Simulation summary

r²SCAN+rVV10 gives IrPdSn2 (P-3m1) a theoretical density of 11.35 g/cm^3, a ΔE vs. competing phases of 9 meV atom⁻¹, an energy of cohesion of 5.14 eV/atom and a N(E<sub>F</sub>) of 0.39 per eV per atom.